Computed values

Formula & Symmetry & Case & Theory & Remark & Result \\
\hline
wurtzite AlN with 25% Y on the cation sublattice, the Y atoms occupying only every other basal plane & - & Al$_{36}$Y$_{12}$N$_{48}$ cell at zero stress, uniform ferroelectric switching through the h-BN-like structure & HSE06 on r2SCAN+rVV10 geometries & not checked against measurements & ferroelectric switching barrier 190.8 meV per formula unit \\
amorphous Ga-Zn-O with Ga:Zn = 1:2 & - & O atom (bonded to 4 Zn at 1.95 to 2.00 Å), melt-quench model no. 5, without defects & LAK on r2SCAN geometries & such values missed their lab check; a learned potential made the glass & ¹⁷O NMR quadrupolar coupling parameter C_Q -1.24 MHz \\
aqueous conversion of [Pb(C2H4NO2)(OH)(H2O)] (distorted seesaw, singlet, ligand bound by 1 amine N and 1 carboxyl O) to [Pb(C2H4NO2)(OH)(H2O)2] (seesaw, singlet, ligand bound by 1 carboxyl O) & - & balanced by liquid water; ligand, in any protonation state: glycinate & ωB97M-V/SMD//B3LYP-D4 with no outer waters & not checked against measurements & change in standard Gibbs free energy at 25 °C 30.9 kJ mol⁻¹ \\
aluminum nitride & - & complex formed by a S atom occupying a N lattice site and a Be atom occupying an Al lattice site, charge +1, spin 1/2, about Cs symmetry, nucleus: Al with 4 N at 1.89 to 1.90 Å, 2.85 Å from the atom with the most spin & PBEsol on HSE06 geometries & the isotropic part lacks core polarization & ²⁷Al Fermi contact coupling A$_{iso}$ 7.01 MHz; b(²⁷Al) = (A$_∥$ − A$_{iso}$)/2 0.46 MHz \\
H-free a-SiO_xC_y with 9 at.% C (cell composition Si$_{42}$C$_{10}$O$_{64}$) & - & reaction Si-O + H2S → Si-SH + H-O of one molecule with one Si-O bond, attack on Si bonded to 3 O and 1 C, cleaving one typical 1.66 Å bond to O that bridges 2 Si at 129° & transition-state theory on r2SCAN+rVV10 & not checked against measurements; the glass is a bond-switching model; may be several orders of magnitude too high; rough, as the saddle's unstable mode wasn't resolved; a higher saddle may lie on the way; no tunnelling or back reaction & base-10 logarithm of the unimolecular rate constant in s⁻¹ for reaction of the pre-reactive complex at 25 °C -38.4; log10 of the reaction rate per bond in s⁻¹ at 25 °C, in equilibrium with the gas at 1 bar -38.7 \\
cobalt & P6$_3$/mmc & (10$\bar{1}$0)[0001] shear loading, all other σ$_{ij}$ = 0 & DFT (PBEsol) & - & elastic strain energy per atom at a shear strain of 1.4% 0.7 meV/atom; elastic strain energy per atom at a shear strain of 3.5% 4.4 meV/atom; elastic strain energy per atom at a shear strain of 7% 17.2 meV/atom; elastic strain energy per atom at a shear strain of 8.8% 26.0 meV/atom; elastic strain energy per atom at a shear strain of 9.7% 31.1 meV/atom; elastic strain energy per atom at a shear strain of 10.5% 35.5 meV/atom \\
a single Mn adatom on TiN(111), with a full layer of O in the places of the next N & - & - & RPBE & the same calculation in r2SCAN+rVV10 missed its lab check on barriers; an idealized termination & lowest hopping diffusion barrier 0.405 eV \\
hexagonal lanthanum oxide & - & Ni atom occupying a La lattice site, N↑ − N↓ equivalent to 2 μB at q = -1 and 1 μB at q = -2, higher-lying local minimum at q = -2 & DD-r2SCAN & it has rearranged away from the named sites & transition level ε(−/2−) measured from the VBM 4.44 eV; transition level ε(−/2−) measured down from the CBM 1.60 eV \\
Zn_i in amorphous Ru$_{70}$Ta$_{30}$ & - & relaxed from the largest voids, site-averaged & PBEsol on r2SCAN geometries & not checked against measurements; a learned potential made the glass; some hops end in hardly any well; other atoms move most in some hops & insertion energy at the transition state of the easiest hop, with respect to bulk Zn 1.53 eV \\
clean TiC(100) surface & - & etch step CCl4(g) → CCl3 (on 2 Ti) + Cl (on 1 Ti), where the CCl3 is held only through its Cl, with no bond from its C to the surface (CCl4 breaking its C-Cl bond), in-plane supercell area: 1.21 nm2 & transition-state theory on rev-vdW-DF2//r2SCAN+rVV10 & not checked against measurements & log10 of the gas-surface reaction rate per open site in s⁻¹ at 1 Torr and 250 °C, gas phase as the initial state 4.3; log10 of the gas-surface reaction rate per open site in s⁻¹ at 1 Torr and 600 °C, gas phase as the initial state 3.7; log10 of the rate constant (s⁻¹) from the adsorbed state at 25 °C 7.3; log10 of the rate constant (s⁻¹) from the adsorbed state at 250 °C 9.9; log10 of the rate constant (s⁻¹) from the adsorbed state at 600 °C 11.3 \\
amorphous Ga-Zn-O with Ga:Zn = 1:5 & - & O atom (bonded to 3 Zn; 3.14 Å from the defect) at an O vacancy (charge 0; the missing O was bonded to 1 Ga and 3 Zn; nearest metals Zn at 1.6 Å, Ga at 1.6 Å, Zn at 2.4 Å, Zn at 2.4 Å and Ga at 3.2 Å) & LAK on r2SCAN geometries & such values missed their lab check; a learned potential made the glass & ¹⁷O NMR quadrupolar coupling parameter C_Q 3.76 MHz \\
Pca2_1 Hf$_{0.5}$Zr$_{0.5}$O$_2$ (011) slab in vacuum (8 cation layers) & - & polar axis along c, alternating Hf/Zr layers, 3 OH⁻ added to the positive face and 3 H⁺ to the negative face per 1×2 cell (75 Å²) & r2SCAN+rVV10 & not checked against measurements; it may have no barrier to the lower form; only metastable & deviation of the cation interplanar spacing d_1,2 from its bulk value (planes indexed from the surface with positive polarization charge) -14.1 %; deviation of the cation interplanar spacing d_2,3 from its bulk value (planes indexed from the surface with positive polarization charge) 5.8 %; deviation of the cation interplanar spacing d_3,4 from its bulk value (planes indexed from the surface with positive polarization charge) -2.8 %; deviation of the cation interplanar spacing d_4,5 from its bulk value (planes indexed from the surface with positive polarization charge) -1.3 %; deviation of the cation interplanar spacing d_5,6 from its bulk value (planes indexed from the surface with positive polarization charge) -2.1 %; deviation of the cation interplanar spacing d_6,7 from its bulk value (planes indexed from the surface with positive polarization charge) 2.4 % \\